Simulation summary

compound & symmetry & case & functional & remark & γ_surf [J/m2] \\
\hline
RuPdSrGe2(100) surface & I-4m2, No. 119 & thickness t = 8.4 Å & GGA-PBEsol & - & 1.39 \\
Bi2HgSn2(100) surface & P-1, No. 2 & thickness t = 17.6 Å & PET-OMAD-S (machine-learned potential) & - & 0.39 \\
NiPd(001) surface & C2/m, No. 12 & thickness t = 17.3 Å & GGA-PBEsol & - & 2.07 \\
WPd2Ag & P4/mmm & (110) surface, 7.9 Å film & MS1 & doubtful: it includes the strain energy of another functional's geometry & 1.97 \\
Sc2ZrNiAu2Al3 & Amm2 & (010) surface, 6.2 Å film & HSE & doubtful: it includes the strain energy of another functional's geometry & 1.75 \\
Pd2Te3(11-20) surface & R-3m, No. 166 & thickness t = 4.0 Å & SevenNet-0 (machine-learned potential) & - & 0.15 \\
Co2Ti2Y(100) surface & I4/mmm, No. 139 & thickness t = 8.2 Å & HSE & doubtful: it includes the strain energy of another functional's geometry & 1.85 \\
RuPu(110) surface & Pm-3m, No. 221 & thickness t = 9.4 Å & GGA-PBEsol & doubtful & 1.38 \\
TaHfC2(100) surface & P4/nmm, No. 129 & thickness t = 8.0 Å & HSE & doubtful: it includes the strain energy of another functional's geometry & 3.68 \\
Sc5As4Se(010) surface & Immm, No. 71 & thickness t = 10.8 Å & GGA-PBEsol & - & 0.73 \\
ScAuCuGa & F-43m & (110) surface, 8.9 Å film & PET-OMAD-S (machine-learned potential) & - & 1.27 \\
Pb2CdTe3 & Immm & (001) surface, 13.2 Å film & SCAN+rVV10 & doubtful: it includes the strain energy of another functional's geometry & 0.41 \\
Co3FeGe(110) surface & Cmcm, No. 63 & thickness t = 7.6 Å & HSE & doubtful: it includes the strain energy of another functional's geometry & 2.03 \\
AlInSc(11-20) surface & P-6m2, No. 187 & thickness t = 9.3 Å & PET-OMat-S (machine-learned potential) & - & 0.81 \\
PtCo2Ir(100) surface & P4/nmm, No. 129 & thickness t = 3.7 Å & HSE & doubtful: it includes the strain energy of another functional's geometry & 1.95 \\
NbCo3Al2 & P4/mmm & (101) surface, 10.6 Å film & r2SCAN+rVV10 & - & 3.21 \\